{"compound": "SiH on the (110) surface of molybdenum precovered with 14.3 silicon atoms per nm²", "system": "1.12 nm² cell", "method": "rev-vdW-DF2", "remark": "the surface itself rearranges", "shortest Si–Mo bond length between adsorbate and surface [angstrom]": 2.45, "minimum Si-Si bond length between adsorbate and surface [angstrom]": 2.76, "intramolecular Si–H bond length of the adsorbed species [angstrom]": 1.50}
{"compound": "gaseous vinyltrimethylsilane (SiMe3(vinyl))", "system": "Si atom (bonded to 4 C), isolated molecule", "method": "r²SCAN ΔSCF on r²SCAN+rVV10 geometries", "binding energy E_b of the silicon 2p3/2 level with respect to the vacuum level on a scale anchored to one measured peak [eV]": 105.73, "E_B(Si 2p3/2) − E_B(Si 2p3/2 of Si bonded to 4 H in gas-phase SiH₄) [eV]": -1.37, "Si 2p3/2 binding-energy shift excluding final-state relaxation, relative to Si coordinated to 4 H in gaseous SiH₄ [eV]": -0.70, "final-state contribution to the Si 2p3/2 core-level shift relative to Si bonded to 4 H in gas-phase SiH₄ [eV]": -0.67}